Calculated properties

TiAl5 [No. 65] was studied in LDA (remark: doubtful: it includes the strain energy of another functional's geometry), where its formation energy from the elements equals -0.22 eV/atom.
Within r2SCAN+D3(BJ), Mg6S5Se [No. 12] (remark: doubtful: it includes the strain energy of another functional's geometry) is found to have a formation energy from the elements of -1.71 eV/atom.
RhCo4Pt3 [No. 12] was studied in r2SCAN, where its formation energy from the elements equals -0.07 eV/atom.
Within PBEsol, ordered Zn0.5Cd0.5SbTe2Cl [No. 12] is found to have a formation energy from the elements of -0.36 eV/atom.
Within HSE06, Ba6PtNi [No. 163] (remark: doubtful: it includes the strain energy of another functional's geometry) is found to have a formation energy from the elements of -0.27 eV/atom.
Ga5SbAs2Se3 [No. 25] was studied in HSE06, where its formation energy from the elements equals -0.51 eV/atom.
Ti4SiC2 [Cmcm] was studied in PET-OMAD-S (machine-learned potential), where its formation energy from the elements equals -0.88 eV/atom.
Y3Cu4SiGe3 [No. 44] was studied in PBEsol, where its formation energy from the elements equals -0.70 eV/atom.
Within TM, BaZnAl2 [R-3m] (remark: doubtful: it includes the strain energy of another functional's geometry) is found to have a formation energy from the elements of -0.10 eV/atom.
Within MACE-MPA-0+D3(BJ) (machine-learned potential), Al3In9P2Sb10 [No. 8] is found to have a formation energy from the elements of -0.08 eV/atom.
LiTaIrAl [No. 216] was studied in PET-MAD-S 1.6 (machine-learned potential), where its formation energy from the elements equals -0.65 eV/atom.
Within r2SCAN, ordered Au2Zn0.5Cd0.5SiSe4 [No. 6] is found to have a formation energy from the elements of -0.33 eV/atom.
RaN2 [C2/c] was studied in HSE06 (remark: doubtful: it includes the strain energy of another functional's geometry), where its formation energy from the elements equals -0.28 eV/atom.
Sc2Au4ZnGa [R-3m] was studied in BEEF-vdW (remark: doubtful: it includes the strain energy of another functional's geometry), where its formation energy from the elements equals -0.56 eV/atom.
Within r2SCAN+D3(BJ)-ATM, Hf4Te5S3 [Cm] (remark: doubtful: it includes the strain energy of another functional's geometry) is found to have a formation energy from the elements of -1.30 eV/atom.
Within PET-MAD-S 1.6 (machine-learned potential), ordered CdSe0.5Te0.5 [No. 31] is found to have a formation energy from the elements of -0.66 eV/atom.
BaSbAs2 [No. 12] was studied in LAK (remark: doubtful: it includes the strain energy of another functional's geometry), where its formation energy from the elements equals -0.69 eV/atom.
In2TeS4 [No. 12] was studied in LDA (remark: doubtful: it includes the strain energy of another functional's geometry), where its formation energy from the elements equals -0.52 eV/atom.
Within LDA, MgMnCu2S4 [No. 121] (remark: doubtful: it includes the strain energy of another functional's geometry) is found to have a formation energy from the elements of -0.62 eV/atom.
TaAgS2 [No. 194] was studied in SevenNet-l3i5 (machine-learned potential), where its formation energy from the elements equals -0.78 eV/atom.
Within PBEsol, Au3TaSeS3 [No. 160] is found to have a formation energy from the elements of -0.34 eV/atom.
Within SevenNet-0 (machine-learned potential), Zr4AgZn [No. 123] is found to have a formation energy from the elements of -0.14 eV/atom.
Ga4P3Bi [No. 215] was studied in SG4, where its formation energy from the elements equals -0.15 eV/atom.
Within LDA, Si3Ge2Sn [No. 119] is found to have a formation energy from the elements of 0.07 eV/atom.
Within MS-B86bl, ordered Ag2Sn0.5Si0.5STe2 [No. 8] is found to have a formation energy from the elements of -0.11 eV/atom.
Within rev-vdW-DF2, a two-dimensional crystal of Bi2S2Te [No. 160] (1L) is found to have a formation energy from the elements of -0.33 eV/atom.
Within BEEF-vdW, Cu4Pt4Au [No. 44] (remark: doubtful: it includes the strain energy of another functional's geometry) is found to have a formation energy from the elements of -0.06 eV/atom.
Mo2Ru3Ni [P-6m2] was studied in r2SCAN (remark: doubtful), where its formation energy from the elements equals 0.13 eV/atom.
AgBiSb2Te4 [I4/mmm] was studied in r2SCAN, where its formation energy from the elements equals -0.04 eV/atom.
Within rev-vdW-DF2, TaW3S4Se4 [No. 8] (remark: doubtful: it includes the strain energy of another functional's geometry) is found to have a formation energy from the elements of -0.85 eV/atom.
Within SevenNet-0 (machine-learned potential), ordered AgGaSe0.75S1.25 [No. 1] is found to have a formation energy from the elements of -0.49 eV/atom.
TiTaWAl [No. 99] was studied in PET-OMAD-S (machine-learned potential), where its formation energy from the elements equals -0.23 eV/atom.